compound & symmetry & case & functional & remark & result \\
\hline
Si(001)-(2×1):H with non-rebonded SB steps & - & reaction H(g) + H* → H2(g) (abstraction by a radical) at a surface Si atom at a step's edge, surface supercell of 4.73 nm² & HSE06-D3(BJ)//r2SCAN+rVV10 & not checked against measurements & energy of the separated products relative to the separated reactants -1.11 eV \\
ordered Ga0.75Al0.25P & P-43m & Bi(Ga), ordered alloy & hybrid DFT (HSE06) & spin-orbit coupling matters here, and is left out & (+2/+1) double donor level above the valence band 0.59 eV; (+2/+1) double donor level below the conduction band 1.70 eV; (+1/0) donor level above the valence band 1.12 eV; (+1/0) donor level below the conduction band 1.17 eV \\